Calculated properties

Q: What does r2SCAN meta-GGA give for the (100) surface of Sr3AsN in Pm-3m (remark: may be polar)?
A: The specific surface energy is 0.81 J m-2.

Q: What does r2SCAN meta-GGA give for a (202̄1)-oriented hexagonal CoOs₃ surface in P6̄m2?
A: The specific surface energy is 3.26 J m-2.

Task: estimate the r2SCAN meta-GGA result for a (0001)-oriented hexagonal LuRuGe surface in P6̄2m.
Answer: specific surface energy 1.98 J m-2

Task: estimate the r2SCAN meta-GGA result for the (110) surface of LiLa4NiO8 in Cmmm (another cut) (remark: may be polar).
Answer: specific surface energy 1.19 J m-2

Q: What does r2SCAN meta-GGA give for a (201)-oriented tetragonal Ti₃Si₂ surface in P4/mbm?
A: The specific surface energy is 2.16 J m-2.

Task: estimate the r2SCAN meta-GGA result for the (10-11) surface of K3NaP2O6F2 in P-3m1 (remark: perhaps lowered by a distortion).
Answer: specific surface energy 0.38 J m-2

Q: What does r2SCAN+rVV10 give for a (310)-oriented cubic K₄Sr(CN₂)₃ surface in Im3̄m (remark: may be polar)?
A: The specific surface energy is 0.90 J m-2.

Q: What does r2SCAN meta-GGA give for a (331)-oriented cubic Nd₂Zr₂O₇ surface in Fd3̄m?
A: The specific surface energy is 1.29 J m-2.

Task: estimate the r2SCAN meta-GGA result for a (210)-oriented half-Heusler ScPdSb surface.
Answer: specific surface energy 1.36 J m-2

Q: What does r2SCAN meta-GGA give for a (210)-oriented cubic Ti₂MnRh surface in Fm3̄m (non-spin-polarized)?
A: The specific surface energy is 2.96 J m-2.

Q: What does r2SCAN meta-GGA give for a (110)-oriented tetragonal ZnIn₂GeN₄ surface in I4̄2m?
A: The specific surface energy is 1.66 J m-2.

Q: What does r2SCAN meta-GGA give for the (11-20) surface of Rb2LiRuH6 in P-3m1?
A: The specific surface energy is 0.25 J m-2.

Task: estimate the r2SCAN meta-GGA result for the (10-10) surface of HfZr2Rh3 in P-3m1.
Answer: specific surface energy 1.68 J m-2

Task: estimate the r2SCAN meta-GGA result for a (102)-oriented chalcopyrite CuBS₂ surface.
Answer: specific surface energy 0.46 J m-2

Task: estimate the r2SCAN+rVV10 result for a (102)-oriented tetragonal PbNdO surface in P4/nmm.
Answer: specific surface energy 0.93 J m-2

Task: estimate the GGA-PBEsol result for a (001)-oriented orthorhombic MnCoCuGe₂ surface in Pmma.
Answer: specific surface energy 1.75 J m-2

Task: estimate the r2SCAN meta-GGA result for the (010) surface of Sc3TaN4 in Cmmm.
Answer: specific surface energy 1.54 J m-2

Task: estimate the r2SCAN meta-GGA result for a (201̄)-oriented monoclinic FeTi₄S₈ surface in C2/m.
Answer: specific surface energy 0.37 J m-2

Q: What does r2SCAN meta-GGA give for a (101)-oriented perovskite NaUO₃ surface?
A: The specific surface energy is 0.98 J m-2.

Task: estimate the r2SCAN meta-GGA result for the (001) surface of wulfenite (PbMoO₄) in I4₁/a.
Answer: specific surface energy 0.32 J m-2

Q: What does r2SCAN+rVV10 give for the (100) surface of rock-salt SnTe in Fm-3m?
A: The specific surface energy is 0.35 J m-2.

Q: What does r2SCAN meta-GGA give for a (114)-oriented tetragonal RbIn₄ surface in I4/mmm?
A: The specific surface energy is 0.50 J m-2.

Task: estimate the r2SCAN meta-GGA result for a (331)-oriented cubic Cu₆CrO₈ surface in Fm3̄m (remark: may be polar).
Answer: specific surface energy 0.97 J m-2

Q: What does r2SCAN+rVV10 give for a (110)-oriented monoclinic C₄N₄S₃ surface in P2₁/m?
A: The specific surface energy is 0.16 J m-2.

Q: What does r2SCAN meta-GGA give for a (411)-oriented tetragonal TiPt₈ surface in I4/mmm?
A: The specific surface energy is 2.00 J m-2.

Q: What does r2SCAN meta-GGA give for a (111̄)-oriented monoclinic Cu₂B₂SeS₃ surface in C2?
A: The specific surface energy is 0.32 J m-2.

Task: estimate the r2SCAN meta-GGA result for a (001)-oriented triclinic Cu₃V₂O₈ surface in P1̄.
Answer: specific surface energy 0.59 J m-2

Task: estimate the r2SCAN meta-GGA result for a (010)-oriented orthorhombic BaMg₂S₃ surface in Immm.
Answer: specific surface energy 0.48 J m-2

Task: estimate the r2SCAN meta-GGA result for a (110)-oriented cubic Pd₇Zn surface in Fm3̄m.
Answer: specific surface energy 1.74 J m-2

Q: What does r2SCAN meta-GGA give for the (10-12) surface of hexagonal Mg2Ni in P6222 (no spin)?
A: The specific surface energy is 1.25 J m-2.

Q: What does r2SCAN meta-GGA give for a (101)-oriented triclinic Mg₆Ni surface in P1̄ (non-spin-polarized)?
A: The specific surface energy is 0.81 J m-2.

Task: estimate the r2SCAN meta-GGA result for a (112)-oriented tetragonal Ba₂CuOsO₆ surface in I4/mmm.
Answer: specific surface energy 0.65 J m-2